First-principles data

formula; symmetry; case; functional; remark; result
RhAu7; Fm-3m; -; optB88-vdW; -; near-Fermi-level density of states (DOS, window half-width ≈ 0.4 eV) 0.607 states/eV per atom
MnPd14Au; P4/mmm; -; DFT-PBEsol; -; "near-Fermi-level density of states (DOS, window half-width ≈ 0.4 eV) 1.417 states/eV per atom; spin polarisation in the vicinity of the Fermi level 5.58 %; maximum atom-resolved spin moment 3.977 μB"
In6As5Sb; P-1; sulfur on the arsenic site (S_As) (site 2 of 3), substitution level 1/10; DFT-r2SCAN; -; near-Fermi-level density of states (DOS, window half-width ≈ 0.4 eV) 0.400 states/eV per atom
Rb2NaHgF6; I4/m; Cs substituting for Rb, 10% Cs; DFT-r2SCAN; doubtful: the average over energy may be far from the value at the Fermi level itself, and can even change the other way; near-Fermi-level density of states (DOS, window half-width ≈ 0.4 eV) 0.493 states/eV per atom
BaAg2BSe4; I-42m; Al substituting for B, 1 in 4; v2-sregTM; -; near-Fermi-level density of states (DOS, window half-width ≈ 0.4 eV) 0.348 states/eV per atom
Co2ZrSi2; I4/mmm; molybdenum on the cobalt site (Mo_Co), substitution level 1/10; DFT-r2SCAN; -; near-Fermi-level density of states (DOS, window half-width ≈ 0.4 eV) 0.596 states/eV per atom
ordered HfS0.75Se0.75Te0.5; P1; neutral tellurium antisite on the selenium site (Te_Se) (site 2 of 3), periodic cell with 24 atoms; HSE06+D3(BJ); -; near-Fermi-level density of states (DOS, window half-width ≈ 0.4 eV) 0.129 states/eV per atom
Ta2Se3Te; P-6m2; Cl substituting for Se (site 3 of 3), 1 in 18; SOGGA; -; near-Fermi-level density of states (DOS, window half-width ≈ 0.4 eV) 0.722 states/eV per atom
Fe3GaAl; R-3m; cadmium on the aluminum site (Cd_Al), Cd doping level: 25%; SOGGA; -; "near-Fermi-level density of states (DOS, window half-width ≈ 0.4 eV) 0.817 states/eV per atom; spin polarisation in the vicinity of the Fermi level -29.46 %; total spin magnetic moment of the cell 22.33 μB; maximum atom-resolved spin moment 1.993 μB"
Y3Cu9ZnGa5; C2/c; far pair; DFT-PBEsol; -; "near-Fermi-level density of states (DOS, window half-width ≈ 0.4 eV) 0.478 states/eV per atom; pair interaction energy (negative = attractive) -0.005 eV"
tricopper silicide (Cu3Si); C2/m; -; r2SCAN+D3(BJ); -; near-Fermi-level density of states (DOS, window half-width ≈ 0.4 eV) 0.278 states/eV per atom
SrCa2YPt; P2/m; -; DFT-PBEsol; -; near-Fermi-level density of states (DOS, window half-width ≈ 0.4 eV) 0.783 states/eV per atom